First-principles data

Formula	Symmetry	Method	Result
FeCrNa2F6	C2/m	DFT-PBE	shortest center-to-vertex distance in the F coordination polyhedron 1.969 Å; maximum first-shell bond length around fluorine 2.347 Å
CuAgF4	P2_1/c	PBE+D3(BJ)	shortest center-to-vertex distance in the F coordination polyhedron 1.861 Å